Crystal	Symmetry	Method	Largest spin moment on one atom [μB]
Ca2RuAgO6	R3	MS1	1.481